Simulation summary

AuSnAs [P3m1] | HSE12s | cell volume per atom: 21.7 Å³/atom
NaCa2AsO [P4/mmm] | SOGGA | cell volume per atom: 19.1 Å³/atom
Ir3In2Al [P4/mmm] | r2SCAN+SOC | cell volume per atom: 15.7 Å³/atom
PdP2 [C2/c], -2.4% uniaxial strain along [001] | GGA-PBEsol | cell volume per atom: 16.3 Å³/atom
cesium hexafluoroaurate(V) [R-3m], -0.5% equibiaxial strain in (0001) | PBE0-1/3+SOC | cell volume per atom: 19.5 Å³/atom
NiCuAg3 [Cm], under 8 GPa pressure | AM05 | cell volume per atom: 13.7 Å³/atom
Zr3PdPt2Zn3In3 [Imm2], under 5 GPa pressure | HSE | cell volume per atom: 17.3 Å³/atom
Sr2OTe [P4/nmm] | r2SCAN-L | cell volume per atom: 27.1 Å³/atom
ScAgSe2 [R3m] | r²SCAN | cell volume per atom: 23.8 Å³/atom
GaB3P2Sb2 [Cmm2] | DFT-LDA | cell volume per atom: 16.2 Å³/atom
Sb4SSeTe4 [Cm] | SevenNet-0+D3(BJ) (machine-learned potential) | cell volume per atom: 29.3 Å³/atom
Cd2ZnSSe2 [P3m1] | MACE-MPA-0 (machine-learned potential) | cell volume per atom: 26.7 Å³/atom